First-principles data

[WC] Ni2AuInSb [#156]: mean atomic volume = 17.0 Å^3/atom
[PBEsol] Cd3ZnS2Se2 [P3m1]: mean atomic volume = 25.0 Å^3/atom
[PBE] CrWN2 [#44]: mean atomic volume = 9.5 Å^3/atom
[PBE] Ag2TaSbO6 [#148]: harmonic average of the effective mass of holes over crystal directions = 1.946 mₑ